At the r2SCAN+rVV10 level, Tl4Ce3PuSe8 (R-3m, No. 166) shows a DOS effective mass md* of the conduction band of 15 m₀, an effective conduction band density of states (300 K) of 1.4e+21 cm⁻³, an energy difference from the first conduction band to the next with the same spin of 0.07 eV, a separation between the spin-up and spin-down conduction band minima of 1.13 eV, a DOS effective mass m*_DOS (holes) of 21 m₀ and a hole effective density of states (Nv) at room temperature of 2.5e+21 cm⁻³.